Calculated properties

YBiIrO6 (P-31c) by r²SCAN -> VB1–VB2 splitting in the spin channel of the VBM 0.57 eV
Sr2Eu(PO4)2 (R-3m) by r²SCAN -> VB1–VB2 splitting in the spin channel of the VBM 0.00 eV
FrGdSe2 (R-3m) by r2SCAN+rVV10 -> VB1–VB2 splitting in the spin channel of the VBM 0.00 eV
Sm2Mn3Sb4S12 (P-1) by r²SCAN -> VB1–VB2 splitting in the spin channel of the VBM 0.12 eV
Rb4PuO5 (I4) by r²SCAN -> VB1–VB2 splitting in the spin channel of the VBM 0.88 eV
TlNiSbS3 (P21/m) by r2SCAN+rVV10 -> VB1–VB2 splitting in the spin channel of the VBM 0.27 eV
AlVO3 (P-1) by r2SCAN+U -> VB1–VB2 splitting in the spin channel of the VBM 0.02 eV
EuFe2Br8 (C2/m) by r2SCAN+U+rVV10 -> VB1–VB2 splitting in the spin channel of the VBM 0.04 eV
FeUI6 (C2/m) by r2SCAN+U+rVV10 -> VB1–VB2 splitting in the spin channel of the VBM 0.00 eV
NaCaFe2Cl8 (P-1) by r2SCAN+U+rVV10 -> VB1–VB2 splitting in the spin channel of the VBM 0.98 eV
Na2MnGeBr6 (R3) by r2SCAN+U+rVV10 -> VB1–VB2 splitting in the spin channel of the VBM 0.17 eV
MgNiPdF6 (P42nm) by r2SCAN+U -> VB1–VB2 splitting in the spin channel of the VBM 0.15 eV